DFT results

According to r²SCAN, an O atom (bonded to 2 Ga and 1 Zn; 2.64 Å from the defect) at an O vacancy holding one H (charge -1; as H on metal; the missing O was bonded to 3 Ga; nearest metals Ga at 1.4 Å, In at 2.1 Å, Zn at 2.4 Å, Ga at 3.3 Å and Ga at 3.4 Å) in amorphous oxide with a metal composition of In:Ga:Zn = 1:3:2 (remark: such values missed their lab check; a learned potential made the glass; metals trap two of the electrons, and in HSE06 such forms are almost never as stable as charge +1) has a ¹⁷O NMR quadrupolar coupling parameter C_Q of 4.74 MHz and an asymmetry parameter η of the electric field gradient tensor of 0.30.

According to ωB97X-D3(BJ), gaseous In(NMe2)3⁺ (doublet, cation of: tris(dimethylamido)indium) has a shortest distance from the central indium atom to a ligand nitrogen atom of 1.961 angstrom, a maximum centre-to-ligand In–N distance of 2.235 angstrom, a narrowest N–In–N angle of 103 deg and a largest angle subtended at In by two N atoms of 154 deg.

According to transition-state theory on optB88-vdW//r2SCAN+rVV10, the reaction O-H* + HfI4 → O-HfI3* + HI at a full inhibitor layer of trimethoxy(propyl)silane (bound by Si(nPr)(OMe)3 + H* → SiC5H13O2* + CH4O; 2.8 per nm²) on a-SiO2 slab with 4.1 surface OH per nm² (A = 1.45 nm², P = 10 Pa) (remark: not checked against measurements; one patch of a glass that a learned potential made; the slab has a lower form; with estimated vibrations) has a log10(net TOF / s⁻¹) at 150 °C, without competing reactions of -15.8, a log10(net TOF / s⁻¹) at 250 °C, without competing reactions of -13.0 and a log10(net TOF / s⁻¹) at 350 °C, without competing reactions of -11.1.

According to LAK on r2SCAN geometries, an O atom (bonded to 3 In and 1 Ga; 3.76 Å from the defect) at an O vacancy (charge 0; the missing O was bonded to 3 In and 1 Ga; nearest metals Ga at 1.8 Å, In at 2.0 Å, In at 2.3 Å, In at 2.6 Å and Ga at 3.6 Å) in amorphous InGaZnO4 (remark: such values missed their lab check; a learned potential made the glass; it may ionize in a larger cell) has a ¹⁷O NMR quadrupolar coupling parameter C_Q of -2.07 MHz.

According to r2SCAN-D4/SMD//B3LYP-D4, the aqueous cleavage of the Si-N bond of Si(NH2)3-N(SiH3)2 (a cluster model of silicon nitride) by HF (3 further explicit waters, etchant at 1 mol/L, associative path) (remark: this method missed its lab check; the change with temperature is unreliable; probably overstates the barrier, as another protonated group would leave first; ωB97M-V's Si-N barriers are far below those from measured etch rates) has a log10 of the pseudo-first-order Eyring rate constant per bond in s⁻¹ at 80 °C and 1 mol/L etchant of 2.8.

According to r²SCAN, interstitial Cl in amorphous In-Zn oxide (In:Zn = 1:2) (at a site where it rests at charge -1 as a chloride ion, with Cl bonded to Zn at 2.25 Å, Zn at 2.53 Å, In at 2.59 Å, Fermi level at the conduction band minimum, against ½Cl2) (remark: a learned potential made the glass; not checked against measurements; one site in one model) has a formation energy in charge state -1 of -0.37 eV.

At the LDA + Kubo-Greenwood on PBEsol geometries level, disorder due to antisite defects in CuAl2 (I4/mcm) (direction-averaged, atomic motion neglected, long-range order -0.01, ordered limit 1, random limit 0) (remark: not checked against measurements; the lattice partly rebuilt itself on relaxing; a cell changed shape, which a film might not allow) shows a ρ_0 of 42.1 micro-ohm cm.

At the r2SCAN-D4/SMD//B3LYP-D4 level, the reaction Si(OH)2F-OSiH3 + HO2⁻ (aq, Si-O cleavage, anion O-O bond kept, SiO2 cluster model) (associative pathway, 3 additional explicit waters, etchant concentration 1 mol/L) (remark: this method missed its lab check) shows an overall free-energy barrier ΔG‡ (25 °C, largest climb from the reactants or any earlier minimum) of 61.8 kJ/mol and a log10 of the pseudo-first-order Eyring rate constant per bond in s⁻¹ at 25 °C and 1 mol/L etchant of 2.0.

At the transition-state theory on rev-vdW-DF2//r2SCAN+rVV10 level, the reaction [C6H17N2Si]* + MoO2Cl2 → Cl* + [C6H17N2Si]MoO2Cl* at a full inhibitor layer of bis(dimethylamino)dimethylsilane (bound by SiMe2(NMe2)2 → SiC6H17N2* + ½ H2; 1.9 per nm²) on bare ruthenium(0001) (A = 1.57 nm², P = 10 Pa) (remark: not checked against measurements; from a constrained structure, not a true saddle; the adsorbed precursor is ionized, so this holds only at about one per cell; the product can fall back, so it assumes a further step that takes 1 s; with estimated vibrations) shows a log10(net TOF / s⁻¹) at 250 °C, without competing reactions of -7.4, a log10(net TOF / s⁻¹) at 400 °C, without competing reactions of -8.8 and a log10(net TOF / s⁻¹) at 550 °C, without competing reactions of -9.6.

According to r2SCAN-D4/SMD//B3LYP-D4, the aqueous oxidation of the Si-Si bond of Si(SiH3)F2-SiH3 (a cluster model of silicon) by H2O2 with H3O⁺ (3 extra waters included explicitly, relative to the preassociated etchant at 1 M, multistep oxidation path) (remark: this method missed its lab check) has a reactant-complex free energy at 25 °C, referenced to the free reactants of 24.7 kJ/mol, a ΔG of the adduct intermediate with respect to the separate reactants at 25 °C of 39.9 kJ/mol, a ΔG(25 °C) for separated reactants → TS2 (Si–Si and O–O cleavage with Si–O formation and H transfer) of 44.0 kJ/mol and a Gibbs energy ΔG of the post-reactive complex relative to the reactants at infinite separation (25 °C) of -526.4 kJ/mol.

According to harmonic transition-state theory on RPBE//rev-vdW-DF2, the reaction Ta(CH3)3Cl2* + H* → Ta(CH3)2Cl2* + CH4* on Al-terminated Al3Ta(110) has a log₁₀(k_−1/s⁻¹), reverse step, per site with θ = 1 for each reacting adsorbate, T = 300 °C of -11.9.

At the B3LYP-D4/C-PCM with no outer waters level, the monoanion [TeO(C2H3O2)(OH)4]⁻ in water solution (octahedral, singlet, ligand bound by 1 carboxyl O; ligand, in any protonation state: acetate) shows a Te–O(carboxyl) bond length of 2.148 angstrom, a Te–O distance (terminal oxo) of 1.855 angstrom, a min. bond length (Te-OH) of 1.960 angstrom and a longest Te–OH bond of 2.001 angstrom.